With WC, we obtain for TaNbC2 (P-6) a DOS within ~0.4 eV of EF of 0.530 states/eV per atom.
With BEEF-vdW, we obtain for Zr4Sc2C3 (#12) a DOS within ~0.4 eV of EF of 0.671 states/eV per atom and a highest zone-center phonon frequency of the computed cell of 553.7 cm^-1.
Calculations on Ti3ZnIn2 (#123) with LDA yield a DOS within ~0.4 eV of EF of 0.968 states/eV per atom.
With PBEsol, we obtain for V3Zn6Al2Ga (#12) a DOS within ~0.4 eV of EF of 0.407 states/eV per atom, a G_Hill of 87.64 GPa, a VRH Young's modulus of 216.1 GPa, a highest zone-center phonon frequency of the computed cell of 354.4 cm^-1, an E_mix (ref. VZn2Ga and VZn2Al, both P4/mmm) of 0.694 meV/atom and a ν_VRH of 0.233.
Calculations on Ca3W2N6 (#139) ((001) plane strained biaxially by -3.6%, remaining dimensions unchanged) with MS1 yield a DOS within ~0.4 eV of EF of 0.082 states/eV per atom.
With r²SCAN+SOC, we obtain for SrIrGe3 (#42) a DOS within ~0.4 eV of EF of 0.357 states/eV per atom.
With HSE06, we obtain for LuScZnIn (#139) a DOS within ~0.4 eV of EF of 0.479 states/eV per atom, a G_Hill of 39.59 GPa, a VRH Young's modulus of 99.85 GPa, a highest zone-center phonon frequency of the computed cell of 205.9 cm^-1, an E_mix (ref. Sc2ZnIn and Lu2ZnIn, both P4/mmm) of 9.912 meV/atom and a ν_VRH of 0.261.
Calculations on HfNb3Ta4Ge4 (#38) with r2SCAN yield a DOS within ~0.4 eV of EF of 0.452 states/eV per atom and a highest zone-center phonon frequency of the computed cell of 271.1 cm^-1.
With r2SCAN, we obtain for Hf3ScTi4P4 (#107) a DOS within ~0.4 eV of EF of 0.512 states/eV per atom.
Calculations on Ti3SiN2 (P63/mmc) (on the lattice of Ti3GeN2) with MS-PBEl yield a DOS within ~0.4 eV of EF of 0.399 states/eV per atom.
Calculations on IrRhPt10 (#139) (at a pressure of 1.5 GPa) with r²SCAN+SOC yield a DOS within ~0.4 eV of EF of 1.342 states/eV per atom.
With PBEsol, we obtain for Mo3Al2GaSb3 (#42) a DOS within ~0.4 eV of EF of 0.204 states/eV per atom, a G_Hill of 121.9 GPa, a VRH Young's modulus of 289.9 GPa, a highest zone-center phonon frequency of the computed cell of 332.2 cm^-1, an E_mix (ref. MoAlSb and MoGaSb, both I4mm) of 1.598 meV/atom and a ν_VRH of 0.189.